Formula; Space group; Theory; Calculated electronic band gap [eV]; lab value
boron carbide; Cm; DD-r2SCANH; 4.06; B4C (icosahedral, R-3m): band gap 2.0 eV